Crystal; Symmetry; Theory; Result
Heusler MnCo2Sb; Fm-3m; CHGNet 0.3.0 (machine-learned potential); wavenumber of the lowest-lying optical phonon at the Brillouin zone centre (negative if imaginary) 75.78 1/cm
rhombohedral AgCa2LiBr6; R3; PBEsol+D3(BJ); electron effective mass 0.37 mₑ